DFT results

compound & space group & case & theory & transverse speed of sound in a polycrystal [km/s] & elastic Debye temperature [K] \\
\hline
InSbS3Se & P1, No. 1 & - & DFT-r2SCAN & 1.454 & 155.3 \\
CaZn2O3 & Immm & on the lattice of SrZn2O3 & HSEsol & 2.905 & 423.9 \\
SnFI & Pnma, No. 62 & - & rVV10 & 1.275 & 142.4 \\
UFe6Ge6 & P6/mmm & - & DFT-PBEsol & 2.676 & 375.5 \\
InGaAl3Sb5 & R3m, No. 160 & R3m order with 21% unlike pairs & PET-MAD-S 1.6 (machine-learned potential) & 2.292 & 243.4 \\
Ni9ZnSn2 & P4/mmm, No. 123 & - & DFT-r2SCAN & 2.971 & 431.2 \\
CuHg2GaSe4 & Aem2 & - & PET-OMat-S (machine-learned potential) & 1.670 & 187.5 \\
InSbTe2 & Fd-3m, No. 227 & - & PET-OMAD-S (machine-learned potential) & 1.624 & 172.4 \\
BaCoNi3O8 & R-3m, No. 166 & on the lattice of CaCoNi3O8 & DFT-PBEsol & 2.798 & 418.9 \\
Y2AlSi & Amm2, No. 38 & - & DFT-r2SCAN & 3.715 & 427.0 \\
AuCu2GeTe4 & P1, No. 1 & - & SevenNet-0 (machine-learned potential) & 1.003 & 111.7 \\
InAl4P4N & Imm2, No. 44 & - & DFT-PBEsol & 3.844 & 477.8 \\
NaIn2Br3 & C2/m, No. 12 & C2 order with 50% unlike pairs & SevenNet-l3i5 (machine-learned potential) & 1.183 & 120.6 \\
Mg2GdCu & I4/mmm & on the lattice of Mg2GdAg & DFT-r2SCAN & 1.444 & 172.9 \\
SrMnP & P4/nmm, No. 129 & at 4.5 GPa & DFT-PBEsol & 2.755 & 338.3 \\
Ca2CdO3 & Immm, No. 71 & - & DFT-PBEsol & 3.631 & 508.3 \\
Fe4Co4SiGe3 & P-1, No. 2 & - & PET-OMat-S (machine-learned potential) & 2.620 & 386.1 \\
Al4Si2SeS & P1 & - & PET-OMAD-S (machine-learned potential) & 3.379 & 397.9 \\
UAgSb2 & P4/nmm, No. 129 & - & DFT-PBEsol & 1.986 & 231.8 \\
Ni8Cd & I4/mmm, No. 139 & - & DFT-r2SCAN & 2.952 & 436.2 \\
AsNO & I212121, No. 24 & - & DFT-PBEsol & 2.603 & 348.4 \\
NaLi2Ba3SbBi2 & Ima2, No. 46 & - & SevenNet-l3i5 (machine-learned potential) & 1.349 & 138.1 \\
Co4Cu3 & I4/mmm, No. 139 & - & DFT-PBEsol & 2.973 & 448.1 \\
AcLaTl2Te3Se & Cm, No. 8 & Cm order with 50% unlike pairs & PET-OMat-S (machine-learned potential) & 1.466 & 143.5 \\